DFT results

RbAg2YCl6 in R-3, No. 148
functional: r²SCAN
static εr: 6.4

Ba3Ti2O7 in Fmm2, No. 42, pressure: 7.5 GPa
functional: r²SCAN
static εr: 344.1

Na2Ga2SSe3 in C2, No. 5
functional: PBEsol
static εr: 9.4

pyrochlore Cd2Ta2O7
functional: r²SCAN
static εr: 118.5

Cs2MoO2S2 in C2/c, No. 15
functional: r²SCAN
static εr: 6.0

SrPb4S5 in Immm
functional: PBEsol
remark: doubtful
static εr: 77.6

SnC2N4 in Pn-3m, No. 224
functional: PBEsol
static εr: 5.1

LiGaS2 in I-42d, No. 122
functional: r²SCAN+D4
static εr: 7.3